Simulation summary

1. bare Si(001)-2×1 surface, reaction SbH3(g) → SbH2* + H* (dissociative adsorption) at the two atoms of one dimer (bare Ge and bare Ge), 2.36 nm² cell: r2SCAN+rVV10 Sb-Ge bond length of the newly formed bond in the product 2.64 Å, H-Ge bond length of the newly formed bond in the product 1.54 Å
2. α-cristobalite SiO2(101) with 4.9 single silanols per nm², surface O atom (bonded to Si, and to Si of the adsorbate; 0.3 Å below the adsorbate-free surface's top heavy atom) beside the adsorbed product of the step O-Si(nPr)(OMe)2* + H → O-Si(OMe)2* + C3H8 (earlier: Si(nPr)(OMe)3 binds at O-H and loses OMe as MeOH), coverage 0.61 per nm²: r2SCAN ΔSCF on r2SCAN+rVV10 geometries (remark: its lab check passed, but had no case like this; the product may have lower forms) BE(O 1s) relative to E$_{vac}$ of the surface prior to adsorption (single-line experimental calibration) 538.15 eV, oxygen 1s core-electron binding energy shift (ΔCEBE) from the same level in the substrate 0.18 eV, initial-state contribution to the O 1s core-level shift relative to the substrate peak 0.32 eV, final-state component of the O 1s CLS (referenced to the substrate line) -0.14 eV
3. homogeneous gas-phase silylation step IrCl3 + SiH4 → Ir(SiH3)Cl2 + HCl: transition-state theory with Eckart tunneling on PW6B95-D3(BJ)//ωB97X-D3(BJ) (remark: not checked against measurements; in ωB97M-V at 300 °C it's limited by collisions, so only an upper bound; overstated, as the saddle lies below the reactants; strong spin-orbit coupling is left out) log10(k$_∞$/cm³ molecule⁻¹ s⁻¹) at 100 °C -9.4, log10(k$_∞$/cm³ molecule⁻¹ s⁻¹) at 200 °C -9.4, log10(k$_∞$/cm³ molecule⁻¹ s⁻¹) at 300 °C -9.5, log10(k$_∞$/cm³ molecule⁻¹ s⁻¹) at 400 °C -9.7
4. the reaction SiI2N(C(CH3)(NCH3))(CH3)* → SiIN(C(CH3)(NCH3))(CH3)* + I* on Si-terminated CoSi2(111): rev-vdW-DF2 (remark: this method missed its lab check) E$_{TS}$ − E$_{IS}$, with the adsorbed reactant as initial state 0.21 eV